[r2SCAN meta-GGA] monoclinic ordered Mg0.5Zn0.5Rh3 (space group #12): 400–700 nm absorption cross section per volume of a sphere in water in the small-particle limit = 9.1 μm²/μm³, 700–1350 nm absorption cross section per volume of a sphere in water in the small-particle limit = 2.6 μm²/μm³
[HSE06 hybrid DFT] α-copper(II) phosphinate: calculated VBM–CBM gap = 4.21 eV
[r2SCAN+SOC] trigonal RbBiZnF6 (space group #163): valence-band spin splitting = 0.00 meV, linear-in-k valence-band spin-splitting parameter = 0.00 eV Å, conduction-band spin splitting Δ_c = 0.00 meV, conduction-band spin-splitting constant α = 0.00 eV Å
[r2SCAN meta-GGA] YPd4Au7 (space group P-1): average QTAIM atomic volume of Y = 13.0 Å³, average QTAIM atomic volume of Pd = 16.3 Å³, average QTAIM atomic volume of Au = 18.4 Å³
[r2SCAN meta-GGA] tetragonal Sr2PdPt (space group #123): V_zz at the Sr nucleus = -0.09 ×10²¹ V/m², EFG asymmetry parameter η at the Sr site = 0.00, absolute value of eQV_zz/h at the strontium nucleus = 0.658 MHz, maximum strontium nuclear quadrupole resonance (NQR) frequency = 0.110 MHz, V_zz at the Pd nucleus = 0.46 ×10²¹ V/m², EFG asymmetry parameter η at the Pd site = 0.00
[r2SCAN+U] trigonal Ca2VO3 (space group #164): bulk/shear modulus ratio = 1.47, P-wave velocity V_P = 8.04 km/s, transverse acoustic velocity = 4.80 km/s, average sound speed v_avg = 5.31 km/s, Debye temperature T_D = 685 K, minimum lattice thermal conductivity = 1.8 W/mK
[r2SCAN meta-GGA] tetragonal Ba2Pt4In3Sn (space group #115): CIE L* = 83, CIELAB a* = -4, b* coordinate in CIELAB colour space = 18, C*_ab = 18
[r2SCAN+rVV10] Cs6OTe2 (space group Fm-3m): cell volume per atom = 41.1 Å3/atom
[r2SCAN+rVV10] monoclinic NaTlIn2I4 (space group #10): cell volume per atom = 39.4 Å3/atom
[r2SCAN meta-GGA] orthorhombic Sr3TeO4Br2 (space group #38): Te–O nearest-neighbor distance = 1.99 Å, Sr–O nearest-neighbor distance = 2.42 Å, Sr–Br nearest-neighbor distance = 3.31 Å
[r2SCAN meta-GGA] tetragonal Ti5Ru4In (space group #123): bare plasma frequency ω_pl = 2.14 eV, square root of the mean-square Fermi velocity = 3.29 ×10⁵ m/s, product of resistivity and mean free path = 39.1 ×10⁻¹⁶ Ω m², minimum plasma frequency = 0.98 eV, ω_p,max = 2.52 eV, resistivity scaling figure of merit ρλ for the best axis = 28.7 ×10⁻¹⁶ Ω m²
[r2SCAN meta-GGA] monoclinic Na3NpO4(OH)2·2H2O (space group #14): elastic stiffness C11 = 68.3 GPa, elastic stiffness C12 = 21.3 GPa, elastic stiffness C13 = 24.6 GPa, elastic stiffness C22 = 67.9 GPa, elastic stiffness C23 = 18.9 GPa, elastic stiffness C33 = 67.2 GPa
[r2SCAN meta-GGA] TiZn2Al (space group P4/mmm): shear modulus = 81.6 GPa, E-modulus = 198 GPa, Poisson's ratio ν = 0.21, mass density = 5.79 g/cm³, bulk modulus B = 116 GPa, A^U = 0.14
[r2SCAN meta-GGA] rhombohedral AgAuF2 (space group #166): cell volume per atom = 15.3 Å3/atom
[HSE06 hybrid DFT] triclinic NaUO2(AsO4) (space group #2): calculated direct band gap = 4.38 eV, calculated E_gap with SO coupling = 4.14 eV, calculated smallest direct gap including spin–orbit coupling (SOC) = 4.15 eV
[r2SCAN meta-GGA] cubic ScCo2Sb (space group #225), 121Sb Mössbauer resonance: chemical isomer shift of antimony with respect to InSb = 3.86 mm/s, eQV_zz(Sb) = 0.00 mm/s